HSE06 on r2SCAN geometries gives an O atom (bonded to 2 Ga and 1 Zn; 2.48 Å from the defect) at an O vacancy holding one H (charge -1; as H on metal; the missing O was bonded to 1 In and 2 Ga; nearest metals Ga at 1.8 Å, Ga at 1.8 Å, In at 2.1 Å, Ga at 3.6 Å and Ga at 3.6 Å) in amorphous In-Ga-Zn-O (In:Ga:Zn = 2:3:1) (remark: such values missed their lab check; a learned potential made the glass; it may ionize in a larger cell; metals trap two of the electrons, and in HSE06 such forms are almost never as stable as charge +1; the sign means little, as η is near 1) a quadrupole coupling C_Q of ¹⁷O of 5.24 MHz.
scalar-relativistic r2SCAN gives an isolated system of one neutral zirconium atom and one neutral technetium atom (lowest state found, referenced to the free atoms) (remark: not checked against measurements; r2SCAN's free Zr atom has a configuration that isn't the lowest in CCSD(T); r2SCAN's free Tc atom has a configuration that isn't the lowest in CCSD(T)) an interaction energy (1.6 Å apart) of 1.534 eV, an interaction energy (1.8 Å apart) of -3.283 eV and an interaction energy (2 Å apart) of -4.282 eV.
PBE0-D3(BJ)//ωB97X-D3(BJ) predicts that gaseous BCl(OH) (name: chloro(hydroxo)boron) (remark: not checked against measurements) has a vertical ionization energy of 8.80 eV, an adiabatic ionization energy of 7.15 eV, a vertical electron affinity of 0.34 eV, an adiabatic electron affinity (the anion is in loosely held pieces) of 1.75 eV and an anion vertical detachment energy (the anion is in loosely held pieces) of 4.40 eV.
r2SCAN gives a Ga atom (bonded to 4 O; 2.33 Å from the defect) at interstitial H (charge -1; as a hydroxyl; nearest metals Zn at 2.3 Å, Ga at 2.3 Å, In at 2.5 Å, Ga at 2.8 Å and In at 2.8 Å) in amorphous InGaZnO4 (cooled at 3 K/ps) (remark: not checked against measurements; a learned potential made the glass; it may ionize in a larger cell; metals trap two of the electrons, and in HSE06 such forms are almost never as stable as charge +1; without the cell's charged background, about 0.2 eV higher per unit of positive charge; with the core hole its sign may differ) an initial-state Ga 1s binding-energy shift (relative to its element's mean in the defect-free film) of -0.06 eV and an initial-state Ga 1s binding-energy shift (relative to the same atom without the defect) of -0.01 eV.
RPBE//rev-vdW-DF2 predicts that the elementary step cyclo[CH2CH2CH2CHCHCH]* → 1,3-CHD* + H* over Mo(111) (chd: 1,3-cyclohexadiene) (remark: not checked against measurements) has a reaction energy (each species adsorbed separately) of -0.22 eV.
rev-vdW-DF2 predicts that SiCl2 adsorbed on Rh(111) already carrying 15.9 Si adatoms per square nanometre (periodic surface cell of 1.01 square nanometres) has a shortest bond from adsorbate Si to surface Si of 2.40 Å and a longest Cl-Si bond length within the adsorbate of 2.09 Å.
r2SCAN predicts that an O atom (bonded to 1 In and 2 Ga; 3.46 Å from the defect) at an O vacancy holding one H (charge -1; as H on metal; the missing O was bonded to 3 In and 1 Ga; nearest metals Ga at 1.7 Å, In at 1.8 Å, In at 2.5 Å, Ga at 3.6 Å and Ga at 3.7 Å) in amorphous In-Ga oxide (In:Ga = 1:1) (remark: not checked against measurements; a learned potential made the glass; metals trap two of the electrons, and in HSE06 such forms are almost never as stable as charge +1; without the cell's charged background, about 0.2 eV higher per unit of positive charge; with the core hole its sign may differ) has an initial-state O 1s binding-energy shift (relative to its element's mean in the defect-free film) of -0.18 eV and an initial-state O 1s binding-energy shift (relative to the same atom without the defect) of -0.17 eV.
HSE06-D3(BJ)//r2SCAN+rVV10 with a CCSD(T) cluster correction gives the reaction Ge2H6(g) → Ge2H5* + H* (dissociative adsorption) at two bonded surface atoms (bare Si and bare Si) on otherwise H-terminated Si(110) (1.25 nm² simulation cell) (remark: not checked against measurements; other bonds change too; the product isn't quite the equation's) a reaction energy (from the separated reactants to the product) of -1.40 eV.
r2SCAN+rVV10//rev-vdW-DF2 gives the TiSi2(131) surface step SiClI3(ad) → SiI3(ad) + Cl(ad) (Strukturbericht C54, Si/Ti-terminated, cell edges a < b < c) (remark: the same calculation in rev-vdW-DF2 missed its lab check; it probably has a faster way to split; only an estimate, as no saddle converged; a reactant or product has no intact minimum) an energy of the transition state relative to the gas-phase reactant of -2.41 eV.
transition-state theory on r2SCAN+rVV10 predicts that the reaction C5HF6O2* + H* → Hhfac at a full inhibitor layer of hexafluoroacetylacetone (enol) (bound by Hhfac + OH* → C5HO2F6* + H2O; 2.7 per nm²) on amorphous Al2O3 film surface with an areal OH density of 7.2/nm² (1.11 nm² periodic slab model) (remark: this method missed its lab check on layers' densities and losses; one patch of a glass that a learned potential made; the loss may only thin the layer; the slab has a lower form) has a log10 of the net rate per site in s⁻¹, ignoring competing reactions (150 °C) of -4.3, a log10 of the net rate per site in s⁻¹, ignoring competing reactions (250 °C) of 0.2, a log10 of the net rate per site in s⁻¹, ignoring competing reactions (350 °C) of 3.1 and a log10 of the net rate per site in s⁻¹, ignoring competing reactions (450 °C) of 5.1.
PBE0-D3(BJ) gives the gas-phase reaction AlH(CH3)F → Al(CH3) + HF (remark: not checked against measurements) a reaction enthalpy at 298 K of 290.2 kJ/mol and a reaction entropy at 298 K and 1 bar of 115 J/(mol K).
r2SCAN+rVV10 predicts that a surface Cu atom (bonded to 9 Cu, and to Mo of the adsorbate; 0.1 Å below the adsorbate-free surface's top heavy atom; one of 2 alike) beside the adsorbed product of the step MoCl3* → MoCl2* + Cl* (earlier: MoCl5 dissociates at its bond to Cl, then the fragment gives Cl to the face) on bare Cu(111) (coverage 1.14 per nm²) (remark: the product may have lower forms) has a shortest bond length Cu-Cu of 2.44 Å, a longest bond length Cu-Cu of 2.57 Å and a bond length Cu-Mo (to the adsorbate) of 2.50 Å.
HSE06 ΔSCF gives the mean line of the regular O atoms inside the amorphous HfO2 in a stack of HfO2/GaAs(110) interface (remark: one small model of the interface) a core-level O 1s binding energy (from the valence band maximum of GaAs, calibrated to one measured line) of 530.73 eV.
LAK on r2SCAN geometries predicts that an O atom (bonded to 1 In and 2 Ga; 2.86 Å from the defect) at interstitial H (charge +1; as a hydroxyl; nearest metals Ga at 2.5 Å, In at 2.6 Å, In at 2.6 Å, In at 2.9 Å and In at 2.9 Å) in amorphous indium gallium oxide with an atomic In:Ga ratio of 1:2 (remark: such values missed their lab check; a learned potential made the glass; includes a lasting rearrangement of the glass) has a quadrupole coupling C_Q of ¹⁷O of 4.85 MHz.
HSE06 on r2SCAN+rVV10 geometries predicts that chromium-doped AlN, hexagonal BN-like polymorph with planarity enforced, 8.33% cation-site doping (fully relaxed, single Al44Cr4N48 SQS) (remark: not checked against measurements) has a highest filled level relative to the wurtzite phase's (aligned at the anions) of -0.36 eV and a lowest empty level relative to the wurtzite phase's (aligned at the anions) of -0.18 eV.
RPBE + transition-state theory with r2SCAN vibrations gives Mo3Al8 (C2/m) (stoichiometric, monoclinic cell with β = 101°) (remark: the same calculation in r2SCAN missed its lab check on diffusion in compounds; a lower path may exist) a Arrhenius activation energy at 300 °C of the net-transport (not tracer) diffusivity of Al (along b) of 2.60 eV, a log10 of the net-transport (not tracer) diffusivity of Al in cm²/s at 100 °C (along b) of -36.5, a log10 of the net-transport (not tracer) diffusivity of Al in cm²/s at 300 °C (along b) of -24.3 and a log10 of the net-transport (not tracer) diffusivity of Al in cm²/s at 400 °C (along b) of -20.9.